When the SnClI···SiH2ClI product complex formed by gas-phase ligand exchange between SnCl2 and SiH2I2 (S = 0) is calculated with ωB97X-D3(BJ), the r_Sn–Cl (bond cleaved in the reaction) is 3.72 angstrom, the Mayer bond order (MBO) of the Sn–Cl bond cleaved during the reaction is 0.03, the r_Si–I (bond cleaved in the reaction) is 3.94 angstrom, the Mayer bond order (MBO) of the Si–I bond cleaved during the reaction is 0.03, the r(Sn–I) for the bond made in the reaction is 2.71 angstrom and the Mayer bond order (MBO) of the Sn–I bond created during the reaction is 1.00.
When the encounter complex for gas-phase conversion of SnHCl and BH3 into SnH2 and BH2Cl by ligand exchange (S = 0) is calculated with ωB97X-D3(BJ), the r_Sn–Cl (bond cleaved in the reaction) is 2.36 angstrom, the Mayer bond order (MBO) of the Sn–Cl bond cleaved during the reaction is 0.99, the r_B–H (bond cleaved in the reaction) is 1.28 angstrom, the Mayer bond order (MBO) of the B–H bond cleaved during the reaction is 0.63, the r(Sn–H) for the bond made in the reaction is 2.03 angstrom and the Mayer bond order (MBO) of the Sn–H bond created during the reaction is 0.32.
We ran ωB97X-D3(BJ) on the reactant complex of the gas-phase ligand exchange SnH2Cl2 + BH3 → SnH3Cl + BH2Cl (singlet) and found that its r_Sn–Cl (bond cleaved in the reaction) is 2.29 angstrom, its Mayer bond order (MBO) of the Sn–Cl bond cleaved during the reaction is 1.02, its r_B–H (bond cleaved in the reaction) is 1.24 angstrom, its Mayer bond order (MBO) of the B–H bond cleaved during the reaction is 0.71, its r(Sn–H) for the bond made in the reaction is 2.11 angstrom and its Mayer bond order (MBO) of the Sn–H bond created during the reaction is 0.23.
When the product complex of the gas-phase ligand exchange SnCl2 + Al(N(CH3)2)3 → Sn(N(CH3)2)Cl + Al(N(CH3)2)2Cl (singlet) is calculated with ωB97X-D3(BJ), the r_Sn–Cl (bond cleaved in the reaction) is 4.57 angstrom, the Mayer bond order (MBO) of the Sn–Cl bond cleaved during the reaction is 0.00, the r_Al–N (bond cleaved in the reaction) is 1.94 angstrom, the Mayer bond order (MBO) of the Al–N bond cleaved during the reaction is 0.69, the r(Sn–N) for the bond made in the reaction is 2.24 angstrom and the Mayer bond order (MBO) of the Sn–N bond created during the reaction is 0.48.